At the RPBE level, a (201)-oriented surface of monoclinic Sc8Ni2Ru [C2/m, #12] (remark: on (201), next to Sc) shows a RPBE energy barrier for dissociative chemisorption of CH4(g) of 0.882 eV and a transition-state energy ETS for dissociative adsorption of CH4 with the RPBE functional of 0.88 eV. At the RPBE level, the (301) surface of Pt8Ge [I4/mmm] (remark: on (301), next to Pt) shows a RPBE energy barrier for dissociative chemisorption of CH4(g) of 0.974 eV, a transition-state energy ETS for dissociative adsorption of CH4 with the RPBE functional of 0.97 eV and a RPBE dissociative adsorption energy of CH4 (adjacent fragments) of 0.31 eV.